Simulation summary

Rb2CeCuCl8 [P-1] by r²SCAN+rVV10 shifted to the HSE06 gap -> calculated onset above band gap 0.12 eV, onset of direct absorption at 10 per μm 2.70 eV, direct absorption at 589 nm 0.00 per μm, efficiency of an ideal solar cell 0.5 μm thick by direct absorption 9.8 %
Na2PbHfTe4 [P2/m] by HSE06 -> calculated band gap 0.74 eV
BaNdAgS3 [Cmcm] by r²SCAN+rVV10 -> electron density of states mass 0.76 m_e, effective density of conduction states at 300 K 1.6e+19 per cm³, distance to the next conduction band 0.34 eV, hole mass 0.90 m_e, hole density of states mass 0.99 m_e, effective density of valence states at 300 K 2.5e+19 per cm³
Rb2PdPoO6 [P-3m1] by r²SCAN -> mean electron effective mass 1.90 electron masses
AgHg2TcF6 [P2/m] by r²SCAN -> site moments (Tc) 1.64 μB
LaCu9Zn3 [C2/m] by r²SCAN -> electrons per atom (filled shells, La 5d) 2.7, band centre from the Fermi level (filled shells, La 5d) -2.69 eV, electrons per atom (filled shells, La 4f) 0.2, band centre from the Fermi level (filled shells, La 4f) -2.25 eV, electrons per atom (filled shells, Cu 3d) 9.8, band centre from the Fermi level (filled shells, Cu 3d) -3.14 eV
Ca2FeAl2Si4BO16 [P-1] by r²SCAN+U shifted to the HSE06 gap -> refractive index at long wavelengths 1.71, electronic permittivity 2.93, refractive index at 589 nm 1.74, birefringence at long wavelengths 0.029, birefringence at 589 nm 0.039, onset of direct absorption at 1 per μm 2.57 eV
PdTi2S4 [Fd-3m] by r²SCAN -> permittivity at 633 nm (ε1) -2.4, permittivity at 633 nm (ε2) 19
C24H30CdN4O10S2 [C2] by r²SCAN+rVV10 -> electrons per atom (filled shells, C 2p) 2.7, band centre from the valence band top (filled shells, C 2p) -4.41 eV, electrons per atom (filled shells, O 2p) 4.8, band centre from the valence band top (filled shells, O 2p) -3.12 eV, electrons per atom (filled shells, S 3p) 1.5, band centre from the valence band top (filled shells, S 3p) -6.79 eV
Y5Sc [Amm2] by r²SCAN -> formation energy 0.03 eV per atom
Cs3(B12H12)Cl [R-3m] by r²SCAN -> hole mass (in the ab plane) 3.5 m_e, hole mass (along c) 4.1 m_e
Na3MnSb2Se6 [C2/m] by r²SCAN -> states at the Fermi level 0.48 per eV per atom
CuFeCl4 [P-42c] by r²SCAN+U+rVV10 -> electron density of states mass 5.8 m_e, effective density of conduction states at 300 K 3.5e+20 per cm³, distance to the next conduction band of its spin 0.00 eV, hole mass 20 m_e, hole density of states mass 11 m_e, effective density of valence states at 300 K 9.3e+20 per cm³
BaYCuCoO5 [P4mm] by r²SCAN+U -> hole mass (in the ab plane) 0.37 m_e
NaCu3TiSe4 [P-43m] by r²SCAN -> nearest neighbours (Ti–Se) 2.37 Å, nearest neighbours (Cu–Se) 2.49 Å, nearest neighbours (Na–Se) 2.70 Å
Cs4Au6S5 [P31m] by r²SCAN+rVV10 -> mean Bader basin volume (Cs) 36.9 Å³, mean Bader basin volume (Au) 30.4 Å³, mean Bader basin volume (S) 28.4 Å³